DFT results

According to r2SCAN, ordered Ba0.5Sr0.5O2 (space group Cmmm) (remark: doubtful: the cell and its end members may not have kept one structure) has an enthalpy of mixing ΔH_mix from the I4/mmm end members BaO2 and SrO2 of 33.21 meV per atom.